formula, space group, theory, remark, formation energy [eV/atom]
CaBe2Ge2-type LaPt₂Ge₂, -, DFT (r2SCAN), doubtful: it includes the strain energy of another functional's geometry, -1.05
CaCu₂SiSe₃Te, "Ama2, #40", DFT (LDA), doubtful: it includes the strain energy of another functional's geometry, -0.59
RuRh, Pmma, RPA@PBEsol, doubtful: it includes the strain energy of another functional's geometry, 0.01
CuAl₂PSe₂, "I4̄m2, #119", rSCAN, doubtful: it includes the strain energy of another functional's geometry, -0.76